In-Zn-O in the amorphous phase (In:Zn at. ratio 2:1), In atom (bonded to 6 O at 2.14 to 2.47 Å), quenched sample no. 2, free of defects; r²SCAN (remark: such values missed their lab check, which had only other elements; a learned potential made the glass); ¹¹⁵In quadrupolar coupling constant C_Q 186 MHz; quadrupolar asymmetry parameter η$_Q$ 0.20
amorphous oxide with a metal composition of In:Ga:Zn = 10:1:1, In atom (bonded to 5 O at 2.06 to 2.33 Å), quenched sample no. 1, free of defects; r²SCAN (remark: such values missed their lab check, which had only other elements; a learned potential made the glass; the sign means little, as η is near 1); ¹¹⁵In quadrupolar coupling constant C_Q -321 MHz; quadrupolar asymmetry parameter η$_Q$ 0.92
InGaZnO$_4$ in a low-density amorphous state at 5.53 g/cm³, In atom (bonded to 5 O; 3.61 Å from the defect) at interstitial H (charge -1; as H on metal; nearest metals In at 1.9 Å, In at 2.0 Å, In at 3.6 Å, In at 3.7 Å and In at 3.7 Å); r²SCAN (remark: such values missed their lab check, which had only other elements; a learned potential made the glass; usually not the lowest form at this charge); ¹¹⁵In quadrupolar coupling constant C_Q -217 MHz; quadrupolar asymmetry parameter η$_Q$ 0.70
amorphous In-Ga-Zn oxide (In:Ga:Zn = 4:1:1), In atom (bonded to 5 O; to 6 O without the defect; 1.94 Å from the defect) at an O vacancy (charge 0; the missing O was bonded to 3 In and 1 Zn; nearest metals In at 1.9 Å, In at 2.0 Å, In at 2.4 Å, Zn at 2.7 Å and Ga at 3.6 Å); r²SCAN (remark: such values missed their lab check, which had only other elements; a learned potential made the glass; it may ionize in a larger cell); ¹¹⁵In quadrupolar coupling constant C_Q -153 MHz; quadrupolar asymmetry parameter η$_Q$ 0.68
amorphous oxide with a metal composition of In:Ga:Zn = 2:2:1, In atom (bonded to 5 O at 2.09 to 2.24 Å), quenched sample no. 8, free of defects; r²SCAN (remark: such values missed their lab check, which had only other elements; a learned potential made the glass); ¹¹⁵In quadrupolar coupling constant C_Q 193 MHz; quadrupolar asymmetry parameter η$_Q$ 0.81
In-Ga-O in the amorphous phase (In:Ga at. ratio 2:1), In atom (bonded to 5 O; to 4 O without the defect; 3.46 Å from the defect) at interstitial H (charge -1; as H on metal; nearest metals In at 1.9 Å, In at 2.0 Å, In at 2.4 Å, Ga at 2.7 Å and Ga at 3.2 Å); LAK on r²SCAN geometries (remark: such values missed their lab check, which had only other elements; a learned potential made the glass; usually not the lowest form at this charge); ¹¹⁵In quadrupolar coupling constant C_Q -255 MHz
non-crystalline In$_2$O$_3$, In atom (bonded to 6 O; 3.95 Å from the defect) at an O vacancy holding one H (charge +1; as H on metal; the missing O was bonded to 3 In; nearest metals In at 2.1 Å, In at 2.3 Å, In at 3.1 Å, In at 3.7 Å and In at 3.9 Å); LAK on r²SCAN geometries (remark: such values missed their lab check, which had only other elements; a learned potential made the glass; includes a lasting rearrangement of the glass); ¹¹⁵In quadrupolar coupling constant C_Q -322 MHz
amorphous In-Ga-Zn oxide (In:Ga:Zn = 1:2:1), In atom (bonded to 6 O; 3.46 Å from the defect) at an O vacancy holding one H (charge +1; as H on metal; the missing O was bonded to 1 Ga and 3 Zn; nearest metals Zn at 1.7 Å, Zn at 1.9 Å, Zn at 2.1 Å, Ga at 2.7 Å and In at 3.5 Å); r²SCAN (remark: such values missed their lab check, which had only other elements; a learned potential made the glass); ¹¹⁵In quadrupolar coupling constant C_Q 126 MHz; quadrupolar asymmetry parameter η$_Q$ 0.74